PBEsol run on ordered TiIn0.8Al0.2 [P4/mmm], (101) slab, 8.7 Å film finished: E_vac − E_F = 3.76 eV
MGGAC run on A15 Mo3Sn [Pm-3n], Lu substituting for Mo, 1 in 24 finished: mean density of states in a window of roughly ±0.4 eV centred on E_F = 0.534 states/eV per atom
r2SCAN run on C2GaO2ScY2 [P2/m] finished: hole conductivity effective mass (directional harmonic mean) = 0.637 m0, enthalpy of mixing ΔH_mix from the R-3m end members YScCO and YGaCO = 38.18 meV atom⁻¹
HSE06 run on SrZn11 [I4_1/amd], cadmium atom occupying a zinc lattice site (CdZn) (site 1 of 3), 1 in 22 finished: mean density of states in a window of roughly ±0.4 eV centred on E_F = 0.175 states/eV per atom
PBEsol run on AlPdTiZn [F-43m], neutral titanium-on-palladium antisite (TiPd), 32-atom cell finished: mean density of states in a window of roughly ±0.4 eV centred on E_F = 0.527 states/eV per atom
PET-OMAD-S (machine-learned potential) run on V3WAl2C2 [P3m1], (11-20) surface, 7.3 Å film finished: surface energy γ = 2.97 J/m2
LDA run on O5RhW [Pmma] (remark: doubtful: it includes the strain energy of another functional's geometry) finished: enthalpy of formation = -1.88 eV atom⁻¹
r2SCAN run on AlCTi3 [Cmcm], silicon atom occupying a carbon lattice site (SiC), 1 in 6 finished: ΔE_sub = 2.75 eV
HSE06 run on Ag2BaHfSe4 [I222], (001) slab, 8.5 Å film finished: VBM depth below vacuum = 5.92 eV
HSE06 run on MgZnSe2 [I-42d], In substituting for Mg, 1 in 8 finished: calculated maximum gap around the Fermi energy = 2.195 eV, calculated electronic gap between occupied and empty levels = 0.000 eV
BEEF-vdW run on C2GeSnTi4 [P-6m2], magnesium atom occupying a tin lattice site (MgSn), 1 in 4 finished: mean density of states in a window of roughly ±0.4 eV centred on E_F = 0.440 states/eV per atom
HSE06 run on CuIn4Mg [I4/mcm] finished: mean density of states in a window of roughly ±0.4 eV centred on E_F = 0.257 states/eV per atom
r2SCAN run on B2CLa [R-3m], neutral vacancy on the lanthanum sublattice (VLa) (3-fold site), 48-atom cell finished: mean outward relaxation of the nearest neighbours around the defect = 0.042 angstrom, largest displacement magnitude among host-lattice atoms = 0.159 angstrom
r2SCAN run on famatinite (Cu3S4Sb), selenium atom occupying an antimony lattice site (SeSb), 1 in 4 finished: mean density of states in a window of roughly ±0.4 eV centred on E_F = 0.307 states/eV per atom
r²SCAN+rVV10 run on Ge5Si7 [P-4m2], aluminum atom occupying a silicon lattice site (AlSi) (site 1 of 4), 1 in 28 finished: ΔE_sub = 0.47 eV
MS-B86bl run on Au2Pd2V [I4/mmm], (110) slab, 3.9 Å film finished: E_vac − E_F = 4.82 eV
r2SCAN run on LaMnP2Ru [I-4m2], neutral vacancy on the lanthanum sublattice (VLa), 25-atom cell, from the pure elements finished: defect formation energy = 4.09 eV
HISS run on InCrO3 [Pnma], (001) surface, 5.2 Å film (remark: not the ground state) finished: magnetic moment = 0.60 Bohr magnetons per atom
r2SCAN run on D019 Ir3W, cobalt atom occupying a tungsten lattice site (CoW), 1 in 6 finished: mean density of states in a window of roughly ±0.4 eV centred on E_F = 0.531 states/eV per atom, spin polarization near the Fermi level = -11.03 %, total spin magnetic moment of the cell = 3.408 Bohr magnetons, maximum spin magnetic moment on a single atom = 2.304 Bohr magnetons
r2SCAN run on CNS2Y4 [P-3m1], neutral carbon-on-sulfur antisite (CS), 32-atom cell finished: mean density of states in a window of roughly ±0.4 eV centred on E_F = 0.179 states/eV per atom
optB88-vdW run on HfMo3N6Nb2 [P312], tungsten atom occupying a niobium lattice site (WNb) (site 2 of 2), 1 in 6 (remark: doubtful: it includes the strain energy of another functional's geometry) finished: ΔE_sub = 1.45 eV
r2SCAN run on CrGaPt6 [P4/mmm] finished: mean density of states in a window of roughly ±0.4 eV centred on E_F = 0.887 states/eV per atom, spin polarization near the Fermi level = 39.26 %, maximum spin magnetic moment on a single atom = 3.227 Bohr magnetons
r2SCAN run on As2NiY2 [P6_3/mmc], (11-20) slab, 6.1 Å film finished: calculated smallest direct gap = 0.192 eV
r2SCAN run on Mg2Pd3Sb [P-3m1] finished: unit cell dimension a = 4.535 angstrom, unit-cell edge length c = 11.18 angstrom